Compound; Space group; System; Functional; Result; measured
orthorhombic Sc₈In₂AlGa; Imm2; +3% biaxial strain in the (100) plane; HSE06; calculated energy gap 0.00 eV; -
tetragonal V₄Ru₄Zn₃Cu; I4mm; -; LDA; DOS within ~0.4 eV of E_F 0.633 states/eV per atom; -
beta-cristobalite silica; I4̄2d; -; HSE06; "c-axis lattice parameter 7.334 Å; ρ_calc 2.147 g/cm^3; mean NN distance 1.609 Å; minimum first-shell coordination distance d_min of O 1.609 Å; distance from oxygen to the furthest atom in its first coordination sphere 1.609 Å"; "a = 5.07, c = 7.17 Å (β-cristobalite); SiO2 (amorphous, fused quartz fiber): density 2.2 g/cm³"
monoclinic AgFeBr₂I₂; C2; -; HISS; calculated energy gap 2.66 eV; -